Within r2SCAN, orthorhombic Ca2La2Ir3RuSn4 [Fmm2, orthorhombic] is found to have a ΔHf of -0.64 eV per atom.
Sr2P [Pnnm] was studied in r2SCAN, where its ΔHf equals -0.98 eV per atom.
tetragonal NbW3 [P4/mmm, tetragonal] was studied in PBEsol, where its ΔHf equals -0.06 eV per atom.
Within PET-OMat-S (machine-learned potential), InGaAl4P2Sb4 [Cm] is found to have a ΔHf of -0.23 eV per atom.
monoclinic YAl3Hf2N4 [Cm, monoclinic] was studied in PET-OMAD-S (machine-learned potential) (remark: doubtful: it includes the strain energy of another functional's geometry), where its ΔHf equals -1.15 eV per atom.
rhombohedral KInCl2 [R-3m, rhombohedral] was studied in r2SCAN, where its ΔHf equals -1.36 eV per atom.
As measured, SbOCl (monoclinic, P21/c) has a formation enthalpy of -374 kJ/mol. tetragonal SbOCl [P4/nmm, tetragonal] was studied in r²SCAN+D3(BJ), where its ΔHf equals -1.32 eV per atom.
Within HSE06, tetragonal RbK4AgO2Te [P4/mmm, tetragonal] is found to have a ΔHf of -1.03 eV per atom.
Ba3Hf2O7 [I4/mmm] was studied in SevenNet-0 (machine-learned potential), where its ΔHf equals -3.29 eV per atom.
Cs4HgP2 [R-3m] was studied in LDA, where its ΔHf equals -0.43 eV per atom.
LiAlSnS4 [I-4] was studied in HSE06, where its ΔHf equals -0.98 eV per atom.
hexagonal Y3ZnAl3Si2 [P-62m, hexagonal] was studied in PBEsol, where its ΔHf equals -0.65 eV per atom.
Within PBEsol, tetragonal LaSc2Mg3 [P4/mmm, tetragonal] is found to have a ΔHf of -0.04 eV per atom.
ZrNi3Si2 [P6/mmm] was studied in BEEF-vdW, where its ΔHf equals -0.63 eV per atom.
TiSn3S6Se2 [C2/m] was studied in PBEsol, where its ΔHf equals -0.58 eV per atom.
Within PBEsol, rhombohedral In5N2PAs2 [R3m, rhombohedral] is found to have a ΔHf of 0.08 eV per atom.